At the DFT-r2SCAN level, Li2TcN3 (space group C2/m, #12) shows a volume per atom of 9 Å³/atom. According to DFT-r2SCAN, SrRh2SbAs (space group I4mm, #107) has a volume per atom of 22 Å³/atom. At the optB86b-vdW level, LuZrO3I (space group C2/m) shows a volume per atom of 18 Å³/atom. According to DFT-r2SCAN, K3Nb3W2O15 (space group Cmm2, #35) has a volume per atom of 13 Å³/atom.